a-InGaZnO₄ (low density, 5.53 g/cc), O atom (bonded to 1 In, 1 Ga and 2 Zn at 1.82 to 2.47 Å), undefected host, quenched structure no. 1 by r²SCAN with semicore states (remark: such values missed their lab check; a learned potential made the glass; the sign means little, as η is near 1) => ¹⁷O QCC (C_Q) -2.63 MHz